## NdMgAlGeTe2 (R-3m)
r²SCAN results
K_0: 30 GPa

## YHf2Au7 (No. 123)
r²SCAN results
K_0: 146 GPa

## Al35P36H3 (No. 156)
r²SCAN results
K_0: 85 GPa

## Ag2MgCl4 (No. 227)
r2SCAN+rVV10 results
K_0: 46 GPa

## Nb4AuC3 (No. 194)
LDA results
K_0: 266 GPa

## LaV3O9 (No. 20)
r²SCAN results
K_0: 39 GPa

## RbLi2Sc3O6 (No. 164)
r2SCAN+rVV10 results
K_0: 116 GPa

## Zn2SbN3 (No. 9)
r2SCAN+rVV10 results
K_0: 153 GPa

## Ca7Sc2O10 (No. 12)
r²SCAN results
K_0: 114 GPa

## K2PdC2 (P-3m1)
r²SCAN results
K_0: 38 GPa

## NbMn2Co4Sn4 (No. 123)
r²SCAN results
K_0: 50 GPa

## BaPtSb (No. 187)
r2SCAN+rVV10 results
K_0: 67 GPa

## Cu6MnSb6SiF42 (No. 148)
r²SCAN results
K_0: 14 GPa

## RuCuAl2 (No. 123)
r²SCAN results
K_0: 174 GPa

## La6AsS5 (No. 12)
GGA-PBEsol results
K_0: 86 GPa

## Rb3Bi2V3O12 (No. 15)
r²SCAN results
K_0: 41 GPa